Task: estimate the ωB97X-D3(BJ) result for gaseous PtF⁻ (singlet, anion of: platinum monofluoride).
Answer: Pt–F distance 1.925 Å

Q: What does ωB97X-D3(BJ) give for gaseous PtF2⁻ (doublet, anion of: platinum difluoride)?
A: The Pt–F distance (center to ligand) is 1.940 Å and the angle between two Pt–F bonds is 180 degrees.

Task: estimate the ωB97X-D3(BJ) result for the transition state of the gas-phase ligand exchange PtF6 + AlCl3 → PtClF5 + AlCl2F (triplet path).
Answer: breaking Pt–F bond length 2.19 Å, bond order (Mayer) of the Pt–F bond undergoing cleavage 0.26, breaking Al–Cl bond length 3.41 Å, bond order (Mayer) of the Al–Cl bond undergoing cleavage 0.03, interatomic distance R(Pt-Cl) of the incipient bond 2.87 Å and Pt–Cl Mayer bond order (forming bond) 0.38